Computed values

According to HISS, an O vacancy in amorphous In-Ga-Zn oxide (In:Ga:Zn = 2:1:2) (161-atom sample no. 1) (remark: a learned potential made the glass; not checked against measurements; corrected for the glass's own relaxation) has a long-range migration barrier from the lowest-energy site, charge state +2 of 1.82 eV. At the HSE06 level, a-In-Ge-O (In:Ge = 5:1) containing an H_i defect (mean over samples) (remark: a learned potential made the glass; the activation energy is too high, to judge by measurements on In-Ga-Zn oxides) shows a long-range migration barrier from the lowest-energy site, charge state +1 of 1.19 eV. At the HSE06 (relaxed in HSE06) level, interstitial H in amorphous In-Si oxide (In:Si = 5:1) (155-atom sample no. 4) (remark: a learned potential made the glass; the activation energy is too high, to judge by measurements on In-Ga-Zn oxides) shows a long-range migration barrier from the lowest-energy site, charge state +1 of 1.34 eV. According to DD-PBE0, interstitial H in amorphous In-Si oxide (In:Si = 14:1) (152-atom sample no. 6) (remark: a learned potential made the glass; the activation energy is too high, to judge by measurements on In-Ga-Zn oxides) has a long-range migration barrier from the lowest-energy site, charge state +1 of 1.44 eV. At the DD-PBE0 level, an O vacancy in amorphous In-Ga-Zn oxide (In:Ga:Zn = 5:1:3) (168-atom sample no. 2) (remark: a learned potential made the glass; not checked against measurements; corrected for the glass's own relaxation) shows a long-range migration barrier from the lowest-energy site, charge state +2 of 1.56 eV.